According to r²SCAN+rVV10, a slab model of the tetragonal Hf0.5Zr0.5O2 (100) surface (P42/nmc, free-standing, 8 cation layers) (indices based on a 3.6 × 3.6 × 5.2 Å unit cell, layered Hf/Zr ordering, 3 adsorbed HF per face, 37 Å² surface cell) (remark: not checked against measurements; it may have no barrier to the lower form; sensitive to the arrangement of H; only metastable) has a mean cation Bader charge in cation layer 7 (counted from the face with the higher vacuum level) of 2.68 e and a mean cation Bader charge in cation layer 8 (counted from the face with the higher vacuum level) of 2.70 e.